compound, space group, case, functional, ionization energy [eV]
GaAl4N5, I-4, "(100) surface, 7.0 Å film", DFT (LDA), 5.91
BeGeN2, -, "(110) film, about 7 Å thick (on the ordered crystal's own axes)", HISS+SOC, 7.17